First-principles data

At the RPBE level, H at the Σ11 (113)[1-10] symmetric tilt grain boundary in fcc Ag (one solute atom per 0.70 nm²) (remark: the same calculation in r2SCAN missed its lab check) shows a segregation energy from an interstitial site in bulk Ag (negative if bound) (most stable site) of -0.06 eV.